DFT results

[PBEsol] VZrSe4, sheet, +3.6% biaxial strain in its plane: electron work function = 5.66 eV
[PBE+D3] ordered GaTe0.75S0.25 (P3m1), -2% biaxial strain parallel to (0001): calculated bandgap energy = 0.58 eV